CsLa2AgSe4 in No. 63 was studied in DFT (r2SCAN), where its total magnetic moment per atom equals 0.00 μB/atom.
Ra2Ba2O(O2)3 in No. 51 was studied in hybrid DFT (HSE06), where its total magnetic moment per atom equals 0.00 μB/atom.
Within r2SCAN+rVV10, Ba(O2)2 in No. 166 is found to have a total magnetic moment per atom of 0.40 μB/atom.
Within DFT (r2SCAN), NaY7C4 in No. 187 (remark: the magnetic order is undecided) is found to have a total magnetic moment per atom of 0.02 μB/atom.
Within DFT (r2SCAN), Ce2Pt6Ga in No. 12 (remark: the magnetic order is undecided) is found to have a total magnetic moment per atom of 0.00 μB/atom.
FeGa in No. 12 was studied in DFT (r2SCAN), where its total magnetic moment per atom equals 0.00 μB/atom.
Within DFT (r2SCAN), Ni4Pt4Cu3In4Sn4 in Amm2 is found to have a total magnetic moment per atom of 0.00 μB/atom.
Pb2CdW6S14Cl14 in No. 148 was studied in HSE06+D3, where its total magnetic moment per atom equals 0.00 μB/atom.
NH4InSeS in No. 19 was studied in r2SCAN+rVV10, where its total magnetic moment per atom equals 0.00 μB/atom.
Within DFT (r2SCAN), LiMgZnAlS4 in No. 7 is found to have a total magnetic moment per atom of 0.00 μB/atom.
Within r2SCAN+rVV10, NaSn8Ge22MoTe32 in Cm is found to have a total magnetic moment per atom of 0.05 μB/atom.
Ge3Te2O12 in P-6 was studied in hybrid DFT (HSE06), where its total magnetic moment per atom equals 0.00 μB/atom.